Cd2SeTe (P3m1), neutral Te-on-Se antisite, 36-atom cell, from the pure elements
functional: DFT (PBEsol)
remark: doubtful: it includes the strain energy of another functional's geometry
formation energy: 0.13 eV

NbW (P21/m)
functional: PET-MAD-S 1.6 (machine-learned potential)
volume: 17.0 Å³/atom